Simulation summary

Formula; System; Theory; Remark; Result
amorphous SiO₂ with 4.1 OH/nm²; "reaction [C11H19O2]* + Ru(tmm)(CO)3 → [C11H19O2]Ru(tmm)(CO)2* + CO (Ru(tmm)(CO)3 = tricarbonyl(trimethylenemethane)ruthenium) at a full inhibitor layer of 2,2,6,6-tetramethyl-3,5-heptanedione (enol) (bound by Hthd + OH* → C11H19O2* + H2O; 1.4 per nm²), 1.45 nm² cell"; HSE06-D3(BJ)//r2SCAN+rVV10; "not checked against measurements; an unconfirmed saddle; one patch of a glass that a learned potential made; the reference layer relaxed to a lower form; the slab has a lower form"; "ETS relative to the separated reactants 1.99 eV; transition-state energy relative to the adsorbed state 2.55 eV"
clean ruthenium (0001) surface; "reaction Ru(EtCp)2 → C14H17Ru* + H* (by C-H scission; Ru(EtCp)2 = bis(ethylcyclopentadienyl)ruthenium) at a full inhibitor layer of benzaldehyde (bound by benzaldehyde → C7H5O* + ½ H2; 2.5 per nm²), 1.57 nm² cell"; r2SCAN+rVV10; "not checked against measurements; the inhibitors move aside, over an unknown barrier"; "ETS relative to the separated reactants 1.20 eV; transition-state energy relative to the adsorbed state 2.23 eV; inhibitor-induced shift in transition-state energy (inhibited minus uninhibited surface, each at its best site) 3.49 eV; E(adsorbed products) − E(separated reactants) 0.91 eV"